Simulation summary

| crystal | space group | system | method | result |
|---|---|---|---|---|
| Bi4Sb2Se9 | - | sheet | PBE | enthalpy of formation -0.34 eV/atom |
| GaAlPBi | Pmm2 | - | PBE | incompressibility 52 GPa |
| Al₂AsInP₂ | P3m1 | - | PET-OMat-S (machine-learned potential) | arithmetic mean of the Voigt and Reuss shear moduli 36.22 GPa; VRH Young's modulus 92.14 GPa; C11 119.7 GPa; C12 41.13 GPa; C13 37.04 GPa; C33 137.2 GPa |
| AuBiIn | F-43m | - | PET-OMAD-S (machine-learned potential) | incompressibility 69 GPa |